At the HSE06 without dispersion (on r2SCAN+D4's structures) level, orthorhombic Te2SO7 [Pmn2_1] (scheme: MBD, parts: layers) shows an exfoliation energy in HSE06 without a dispersion term of 22.5 meV/Å².
At the the tool for HSE06 with many-body dispersion level, beta-arsenic telluride [R-3m] (scheme: MBD, parts: layers) shows an exfoliation energy in HSE06 without a dispersion term of -0.1 meV/Å².
According to HSE06 without dispersion (on r2SCAN+D4's structures), BiAsO3 [P21/c] (scheme: MBD-FI, parts: layers) has an exfoliation energy in HSE06 without a dispersion term of 6.8 meV/Å².
According to HSE06 without dispersion (on r2SCAN+rVV10's structures), tetragonal Mg2Hg2Te3I2 [I-4m2] (scheme: MBD-FI, parts: layers) has an exfoliation energy in HSE06 without a dispersion term of -1.2 meV/Å².
According to HSE06 without dispersion (on r2SCAN+rVV10's structures), rhombohedral B3AsSe2 [R3m] (scheme: MBD, parts: layers) has an exfoliation energy in HSE06 without a dispersion term of 0.1 meV/Å².
According to the tool for HSE06 with many-body dispersion, triclinic NaLiMo2O2Br2F8 [P-1] (scheme: MBD-FI, parts: layers) has an exfoliation energy in HSE06 without a dispersion term of -2.0 meV/Å².